B₅C₂N₅ (P2/c); DFT (r2SCAN); average volume per atom: 9.4 Å³ per atom
ZnAl (P6̄m2); DFT (r2SCAN); formation energy from the elements: 0.08 eV atom⁻¹